First-principles data

Q: What does transition-state theory on r²SCAN+rVV10 give for H2 adsorbed on a full inhibitor layer of pivalic acid (bound by tBuCOOH + OH* → C5H9O2* + H2O; 0.7 per nm²) on methylated a-SiO$_2$ representing SiOCH, with surface densities of 2.8 nm⁻² for Si-CH$_3$ and 1.4 nm⁻² for OH (1.45 nm² cell) (remark: this method missed its lab check on layers' densities and losses; one patch of a glass that a learned potential made; the slab may have a lower form)?
A: The log10 of the prefactor of molecular desorption in s⁻¹ at 250 °C is 12.0, the log10 of the first-order rate constant for molecular desorption in s⁻¹ at 150 °C is 12.1, the log10 of the first-order rate constant for molecular desorption in s⁻¹ at 250 °C is 12.0, the log10 of the first-order rate constant for molecular desorption in s⁻¹ at 350 °C is 12.0 and the log10 of the first-order rate constant for molecular desorption in s⁻¹ at 450 °C is 12.0.